Calculated properties

1. Ca3LaSn2 (Pmc21): r2SCAN meta-GGA incompressibility 38 GPa